DFT results

Within r2SCAN, the (0001) face of ZnIrF$_{6}$ (No. 148) (terminated by Zn over 3 F, from the bulk band edges) is found to have an electron affinity of 7.35 eV.
The (20$\bar{1}$) face of Zn$_{3}$Mn$_{3}$O$_{8}$ (No. 12) (terminated by half a layer of Zn over Zn and O, from the bulk band edges) was studied in r2SCAN, where its electron affinity equals 3.35 eV.
The (010) surface of C7H8BNO2 (P212121) (ending in H (out of H2N) over 2 H (out of H2O), C (out of CH), C2H (out of C3H2), O, CH (out of C3H2), H (out of CH), 2 C, B, H, O (out of H2O), HN (out of H2N) and C, from the bulk band edges) was studied in r²SCAN+rVV10, where its electron affinity equals 2.18 eV.
Within HSE06, the (101) face of SrAgSF (No. 129) (terminated by Sr over AgF, from the bulk band edges) is found to have an electron affinity of 1.55 eV.